First-principles data

[r²SCAN] TaAg2Al3 (P4mm): cell volume per atom = 16.5 Å^3/atom